Computed values

According to HSE, TaOsP [P6̄2m] has a DOS within ~0.2 eV of E_F of 0.558 states/eV per atom.
At the GGA-PBEsol level, MgCdPd3Si [R3m] (+1.6% uniaxial strain along [1-100]) shows a DOS within ~0.2 eV of E_F of 0.214 states/eV per atom, a total energy per atom referenced to zero strain of 2.003 meV/atom and a uniaxial normal stress (compression negative) of 2.469 GPa.
According to r2SCAN+SOC, MgAuZn2Se4 [I-42m] has a DOS within ~0.2 eV of E_F of 0.610 states/eV per atom.
According to optB88-vdW, IrO2 [P42/mnm] (-1.5% uniaxial strain along [001]) has a DOS within ~0.2 eV of E_F of 0.516 states/eV per atom, a total energy per atom referenced to zero strain of 3.744 meV/atom and a uniaxial normal stress (compression negative) of -7.064 GPa.
At the GGA-PBEsol level, VNb₄ [C2/m] shows a DOS within ~0.2 eV of E_F of 1.525 states/eV per atom.
According to TM, SrPt₃Si₂ [P6/mmm] (on the lattice of SrPt3Ga2) has a DOS within ~0.2 eV of E_F of 0.554 states/eV per atom.
According to rSCAN, TiN (+2.4% shear strain between [001] and [110]) has a DOS within ~0.2 eV of E_F of 0.405 states/eV per atom, an average band velocity magnitude at E_F of 7.276 10⁵ m/s, a direction-averaged Drude plasma frequency of 7.872 eV, a ρ_0λ averaged over transport directions of 5.985 10⁻¹⁶ Ω m², a total energy per atom referenced to zero strain of 3.000 meV/atom and a τ_shear of 4.200 GPa. Measurements on unstrained TiN (Fm-3m) find a plasma energy of 7 eV.
At the mBEEF level, LaAgAu₂ [I4/mmm] (on the lattice of LaRhAu2) shows a DOS within ~0.2 eV of E_F of 0.629 states/eV per atom and an average band velocity magnitude at E_F of 4.908 10⁵ m/s.
At the LAK level, B2 CoGa [Pm3̄m] (+2% biaxial strain in the (111) plane) shows a DOS within ~0.2 eV of E_F of 0.612 states/eV per atom, an average band velocity magnitude at E_F of 2.328 10⁵ m/s, a total energy per atom referenced to zero strain of 11.06 meV/atom and an avg. in-plane stress (+ = tension) of 6.967 GPa.
At the LDA (VWN) level, Ta3Sc2Zn [P4/mmm] shows a DOS within ~0.2 eV of E_F of 1.036 states/eV per atom.
At the SOGGA level, BaAl2AgSi [I4mm] shows a DOS within ~0.2 eV of E_F of 0.291 states/eV per atom.
According to AM05, Hg2SnPbAs4 [I-42m] has a DOS within ~0.2 eV of E_F of 0.181 states/eV per atom.
At the DFT-LDA level, Y₂CdCu [P4/mmm] shows a DOS within ~0.2 eV of E_F of 0.971 states/eV per atom and an average band velocity magnitude at E_F of 2.569 10⁵ m/s.
According to HSEsol, MoIr₄Al₅ [P4/mmm] has a DOS within ~0.2 eV of E_F of 0.280 states/eV per atom.
At the DFT-LDA level, Y2Cu2GeSn [P-6m2] (on the lattice of La2Cu2GeSn) shows a DOS within ~0.2 eV of E_F of 0.477 states/eV per atom.
At the DFT-LDA level, ZrPtAg [I4mm] shows a DOS within ~0.2 eV of E_F of 0.409 states/eV per atom and an average band velocity magnitude at E_F of 5.035 10⁵ m/s.
At the TM level, Ni₂GaSb [P6̄m2] shows a DOS within ~0.2 eV of E_F of 0.513 states/eV per atom and an average band velocity magnitude at E_F of 6.540 10⁵ m/s.
At the r²SCAN level, TiV2N [P4/nmm] shows a DOS within ~0.2 eV of E_F of 0.741 states/eV per atom.
At the MS0 level, Ru₃Zn₂Si [Cmmm] shows a DOS within ~0.2 eV of E_F of 0.913 states/eV per atom.
According to HISS, VCo₃Al₂ [P4/mmm] has a DOS within ~0.2 eV of E_F of 0.333 states/eV per atom, a spin polarization ratio near the Fermi energy of -23.00 % and a largest atomic spin magnetic moment of 1.679 Bohr magnetons.
At the r2SCAN+SOC level, VIr [Cmcm] shows a DOS within ~0.2 eV of E_F of 0.558 states/eV per atom.
According to r2SCAN+SOC, MgHfZn [P4/nmm] has a DOS within ~0.2 eV of E_F of 0.485 states/eV per atom.
According to HSE, Mg₂RuCd [Imm2] (on the lattice of Mg2RuIn) has a DOS within ~0.2 eV of E_F of 0.425 states/eV per atom and an average band velocity magnitude at E_F of 5.896 10⁵ m/s.
According to LDA (VWN), MgAgAl₄ [C2/m] (+0.8% biaxial strain in the (001) plane) has a DOS within ~0.2 eV of E_F of 0.372 states/eV per atom.